First-principles data

PBE gives orthorhombic Rh2Si (space group #62) a spin magnetic moment μS on the rhodium atom of 0.00 μ_B.
HSE06 predicts that B2 YRh (space group Pm-3m) has a spin magnetic moment μS on the rhodium atom of 0.14 μ_B.
SCAN gives CsCl-type HfRh a spin magnetic moment μS on the rhodium atom of 0.00 μ_B.
rev-vdW-DF2 gives CsCl-type HoRh (remark: 4f moments left out) a spin magnetic moment μS on the rhodium atom of 0.00 μ_B.
rev-vdW-DF2 predicts that tetragonal Heusler Rh2FeSn has a spin magnetic moment μS on the rhodium atom of 0.38 μ_B and a spin magnetic moment μS on the iron atom of 3.10 μ_B.
PBEsol gives Heusler Rh2MnSn a spin magnetic moment μS on the rhodium atom of 0.00 μ_B and a spin magnetic moment μS on the manganese atom of 3.64 μ_B.